Simulation summary

When ordered Sn$_{0.125}$Ge$_{0.25}$Si$_{0.625}$ in P3m1, No. 156 (+0.8% biaxial strain in the (0001) plane) is calculated with DFT (PBEsol), the mean atomic volume is 22.5 Å^3/atom.